{"formula": "monoclinic ordered Cs0.5Rb0.25K0.25CdP", "sg": "No. 12", "xc": "MS-PBEl", "mean electron effective mass [electron masses]": 0.07}
{"formula": "tetragonal RuPt6Pd", "sg": "No. 123", "case": "Co(Pd), 1 in 4", "xc": "r2SCAN meta-GGA", "remark": "doubtful: the cells may be in different spin or electronic states, so their differences needn't come from the stated change", "change in volume per atom [%]": -0.313}
{"formula": "monoclinic Ta2Mo2C3(0 1 0) surface", "sg": "No. 12", "case": "7.7 Å film", "xc": "r2SCAN meta-GGA", "work function [eV]": 3.94}
{"formula": "orthorhombic BaGa2Si2(1 0 0) surface", "sg": "No. 63", "case": "6.4 Å film", "xc": "GGA-PBEsol", "density of states within about 0.2 eV of the Fermi level [states/eV per atom]": 0.507}
{"formula": "SrPtZn", "sg": "Pnma", "case": "Pd substituting for Pt, 1 in 8", "xc": "r2SCAN meta-GGA", "lattice constant a [Å]": 7.432, "lattice constant b [Å]": 4.524, "lattice constant c [Å]": 7.779, "mean distance from the doped site to its 4 nearest neighbours [Å]": 2.704, "change in volume per atom [%]": 0.246}
{"formula": "orthorhombic CoNiSi4", "sg": "No. 59", "case": "Ru(Co), 1 in 4", "xc": "SevenNet-l3i5 (machine-learned potential)", "substitution energy [eV]": 0.20}
{"formula": "FeNiGa2", "sg": "P4/mmm", "case": "Ru substituting for Fe, 1 in 8", "xc": "r2SCAN meta-GGA", "density of states within about 0.4 eV of the Fermi level [states/eV per atom]": 0.480, "spin polarisation near the Fermi level [%]": -25.63, "net spin moment of the cell [μB]": 15.15, "largest spin moment on one atom [μB]": 2.592}
{"formula": "monoclinic Sn2GeTe3Se", "sg": "No. 8", "xc": "DFT-LDA", "bulk modulus [GPa]": 39}
{"formula": "monoclinic ordered Cs0.5K0.5ScTe2", "sg": "No. 12", "xc": "PET-OMat-S (machine-learned potential)", "volume [Å³ per atom]": 35.0}
{"formula": "monoclinic LaPtGeSi", "sg": "No. 11", "xc": "GGA-PBEsol", "remark": "doubtful: it relaxed to a cell whose proportions differ from the given one's by over 8%; without LO-TO splitting", "highest zone-center phonon frequency [cm⁻¹]": 339}
{"formula": "tetragonal MgCuO2", "sg": "No. 123", "xc": "r2SCAN-L", "density of states within about 0.4 eV of the Fermi level [states/eV per atom]": 0.360, "energy of mixing from MgO and CuO in the Fm-3m structure [meV/atom]": -24.96}
{"formula": "triclinic ordered PtS0.25Se1.25Te0.5", "sg": "No. 1", "case": "neutral Pt(Te) (site 1 of 2), 24-atom cell, from the pure elements", "xc": "HSE06 hybrid DFT", "remark": "doubtful: it includes the strain energy of another functional's geometry", "formation energy [eV]": 1.11}
{"formula": "trigonal PtSeTe", "sg": "No. 164", "case": "neutral Te(Pt) (next to 3 Se and 3 Te), 36-atom cell, from the pure elements", "xc": "rVV10", "formation energy [eV]": 1.56}
{"formula": "monoclinic FeCo2NiB4", "sg": "No. 6", "case": "Al(Fe), 1 in 4", "xc": "SevenNet-l3i5 (machine-learned potential)", "substitution energy [eV]": 0.16}
{"formula": "tetragonal NiRh3Ag2Cu6", "sg": "No. 107", "xc": "r2SCAN meta-GGA", "density of states within about 0.4 eV of the Fermi level [states/eV per atom]": 0.794, "spin polarisation near the Fermi level [%]": -44.94, "largest spin moment on one atom [μB]": 0.798, "energy of mixing from Rh2AgCu3 and Ni2AgCu3 in the P4/mmm structure [meV/atom]": -0.244}
{"formula": "VNiGe", "sg": "Pnma", "case": "(001) surface, 14.0 Å film", "xc": "GGA-PBEsol", "density of states within about 0.2 eV of the Fermi level [states/eV per atom]": 0.886}
{"formula": "trigonal La2LuScO6(11-20) surface", "sg": "No. 156", "case": "7.4 Å film", "xc": "HSE06 hybrid DFT", "computed smallest direct gap [eV]": 4.047}
{"formula": "monoclinic Pd4AuIn(0 1 0) surface", "sg": "No. 12", "case": "5.9 Å film", "xc": "MVS", "density of states within about 0.2 eV of the Fermi level [states/eV per atom]": 0.629}
{"formula": "tetragonal Ca4MgAg", "sg": "No. 123", "case": "neutral Mg(Ca) (4-fold site), 24-atom cell", "xc": "GGA-PBEsol", "density of states within about 0.4 eV of the Fermi level [states/eV per atom]": 0.881}
{"formula": "orthorhombic BaPd4B", "sg": "No. 62", "case": "neutral V(Ba), 24-atom cell, from the pure elements", "xc": "AM05", "remark": "doubtful: it includes the strain energy of another functional's geometry", "formation energy [eV]": 4.15}
{"formula": "rhombohedral ScInO3", "sg": "No. 146", "case": "neutral V(In) (site 2 of 2), 40-atom cell, from the pure elements", "xc": "GGA-PBEsol", "formation energy [eV]": 7.82}
{"formula": "MgZn2HgSSe3", "sg": "Pm", "xc": "MACE-MPA-0 (machine-learned potential)", "bulk modulus [GPa]": 50}
{"formula": "beta-Ga2Se3", "sg": "No. 9", "case": "Cl(Se) (site 2 of 3), 1 in 30", "xc": "r2SCAN meta-GGA", "lattice constant a [Å]": 6.732, "lattice constant b [Å]": 11.84, "lattice constant c [Å]": 6.701, "mean distance from the doped site to its 3 nearest neighbours [Å]": 2.550, "change in volume per atom [%]": 1.005}
{"formula": "monoclinic CrPd2O6", "sg": "No. 12", "case": "sheet, 2 layers", "xc": "rVV10", "net magnetic moment [μB per atom]": 0.22}